crystal & space group & functional & maximum TSM electromechanical coupling k² [%] & maximum effective transverse piezoelectric coefficient e$_{31}$,f [C m⁻²] & highest figure of merit for piezoelectric energy harvesting [GPa] \\
\hline
BeP$_2$ & P4$_1$2$_1$2, no. 92 & DFT (r2SCAN) & 0.0 & 0.00 & 0 \\
ZnHfN$_2$ & I-42d, no. 122 & DFT (r2SCAN) & 0.2 & 0.13 & 0.16 \\
NaMg$_4$(AsO$_4$)$_3$ & I-42d, no. 122 & DFT (r2SCAN) & 0.6 & 0.17 & 0.41 \\
CaLa$_3$Co$_2$O$_8$ & Cm, no. 8 & r2SCAN+U and HSE06 & 0.3 & 0.28 & 0.41 \\
Zn$_4$TeSe$_3$ & P-43m, no. 215 & r2SCAN+rVV10 and r2SCAN & 0.0 & 0.01 & 0 \\
ZnNiCr$_4$S$_8$ & F-43m, no. 216 & r2SCAN and HSE06 & 1.0 & 0.22 & 0.5 \\
cubic ZnTe & - & r2SCAN+rVV10 and r2SCAN & 0.1 & 0.06 & 0 \\
SnGeS$_2$ & Pmc2$_1$, no. 26 & r2SCAN+rVV10 and r2SCAN & 1.9 & 0.41 & 0.67 \\
SrMg$_2$WN$_4$ & Pmn2$_1$, no. 31 & DFT (r2SCAN) & 9.2 & 0.90 & 8.8 \\
Nb$_2$Ir$_2$InSb & I-42d, no. 122 & DFT (r2SCAN) & 4.4 & 1.18 & 5.0 \\
shortite Na$_2$Ca$_2$(CO$_3$)$_3$ & - & DFT (r2SCAN) & 0.6 & 0.18 & 0.55 \\
Sr$_3$YCr$_2$O$_8$ & P1, no. 1 & r2SCAN+U and HSE06 & 1.3 & 0.46 & 1.3 \\
TiSnO$_4$ & I4$_1$md, no. 109 & DFT (r2SCAN) & 0.2 & 0.55 & 0.3 \\
NiTiTaO$_6$ & P4$_2$nm, no. 102 & r2SCAN+U and HSE06 & 0.1 & 0.12 & 0.05 \\
CuV5O12 & C2 & PBEsol+U & 2.8 & 0.40 & 1.2 \\
Y3CuSiS7 & P63 & DFT (r2SCAN) & 15.6 & 1.32 & 10.0 \\
PtSi$_3$As$_2$ & P1, no. 1 & DFT (r2SCAN) & 0.5 & 0.26 & 0.36 \\
BaSrMgSbAs & Cmc2$_1$, no. 36 & r2SCAN+rVV10 and r2SCAN & 8.2 & 0.55 & 2.2 \\
AuGeP & C2, no. 5 & DFT (r2SCAN) & 0.4 & 0.30 & 0.4 \\
ZnNi$_2$WO$_6$ & R3, no. 146 & r2SCAN+U and HSE06 & 33.7 & 2.08 & 22.2 \\
BaCaSn$_2$O$_6$ & Pmn2$_1$, no. 31 & DFT (r2SCAN) & 0.5 & 0.28 & 0.56 \\
La3MnAlS7 & P6_3 & r2SCAN and HSE06 & 17.1 & 1.37 & 7.5 \\
VP$_2$O$_7$ & Fdd2, no. 43 & r2SCAN+U and HSE06 & 6.2 & 0.23 & 1.2 \\
InAl3(BO3)4 & R32 & DFT (r2SCAN) & 1.4 & 0.58 & 4.1 \\